DFT results

Calculations on the (110) facet of silicon-II (film 6.7 angstroms in thickness) with PBEsol yield a near-Fermi-level density of states (DOS, window half-width ≈ 0.2 eV) of 0.446 states/eV per atom. Calculations on cubic CsPbBr3 [Pm-3m] with HSE06 yield a theoretical Eg of 2.3 eV. With PBEsol, we obtain for a (100)-oriented slab of TaPO5 (≈10-Å-thick layer, indices in the ordered crystal's lattice basis) a unit-cell edge length a of 3.977 angstrom, a b-axis lattice constant of 6.490 angstrom, an average nearest-neighbor distance of 1.628 angstrom and a vertical distance between the top and bottom atoms of 9.124 angstrom. Calculations on ordered PbS0.2Se0.8 [#139] with PBEsol yield an atomic volume of 28 Å^3/atom.